We ran r2SCAN shifted to the HSE06 gap on Ba(SeH)F (Amm2) and found that its n (E ∥ a, λ = 589 nm) is 1.90, its b-axis refractive index at 589 nm is 1.93 and its refractive index nc at 589 nm is 1.91.
We ran r2SCAN+rVV10 on AgSbSBr2 (Cmcm) and found that its Br quadrupolar coupling constant CQ (absolute value) is 138 MHz and its highest-frequency Br NQR line is 73.6 MHz.
We ran r2SCAN on Ca2Rh4Sn3 (Cmce) and found that its imaginary dielectric function ε2 (interband only) at 0.5 eV is 86, its imaginary dielectric function ε2 (interband only) at 0.75 eV is 63, its imaginary dielectric function ε2 (interband only) at 1 eV is 43, its imaginary dielectric function ε2 (interband only) at 1.25 eV is 29, its imaginary dielectric function ε2 (interband only) at 1.5 eV is 24 and its imaginary dielectric function ε2 (interband only) at 2 eV is 16.
When Y2MgSn2 (P4/mbm) is calculated with r2SCAN, the average interband ε₂ between 800 and 2500 nm is 20.
When YMgNi2 (Amm2) is calculated with r2SCAN, the plasma frequency is 3.51 eV, the RMS Fermi velocity is 3.82 ×10⁵ m/s, the ρλ is 16.6 ×10⁻¹⁶ Ω m², the min. plasma freq. is 2.51 eV, the maximum plasma frequency is 3.99 eV and the ρλ along the most favorable axis is 12.0 ×10⁻¹⁶ Ω m².
When SrAlAs (Pnma) is calculated with r2SCAN+rVV10, the formation energy per atom is -0.9 eV atom⁻¹.
When Pd12PtZn3 (P4/mmm) is calculated with r2SCAN, the reflectance (λ = 450 nm) is 62 %, the reflectance (λ = 550 nm) is 63 %, the reflectance (λ = 633 nm) is 70 % and the reflectance (λ = 650 nm) is 71 %.
When CsAgIn2Cl8 (R-3) is calculated with r2SCAN+rVV10, the first-neighbor distance r(In–Cl) is 2.38 Å, the first-neighbor distance r(Ag–Cl) is 2.73 Å and the first-neighbor distance r(Cs–Cl) is 3.67 Å.